GGA-PBEsol run on ordered KSnTe₀.₅Se₂.₅ in P1 (remark: doubtful: it relaxed to a cell whose proportions differ from the given one's by over 8%) finished: S-wave velocity of the polycrystalline material = 1.162 km s⁻¹, Debye temperature from elastic constants = 121.2 K
rVV10 run on W₃S₅Te in Cm finished: lowest zone-center optical phonon frequency (negative if imaginary) = 108.3 1/cm
HSE run on Pd5Pb in C2/m finished: atomic volume = 16 Å3/atom
HSE06+BSE run on lanthanum yttrium vanadium oxide (LaYV₂O₈) in I-4, (100)-plane biaxial strain: -3% (remark: doubtful) finished: E_b^exc of the direct-exciton ground state = 1.064 eV, first bright exciton energy E_X = 3.784 eV, index of refraction n at a wavelength of 589 nm accounting for electron-hole attraction = 2.293